{"compound": "CdHgS4Zn2", "space_group": "P3m1, No. 156", "method": "PBEsol", "remark": "doubtful", "mean electronic dielectric constant ε_∞": 7.333, "zero-frequency electronic refractive index (directional average)": 2.708}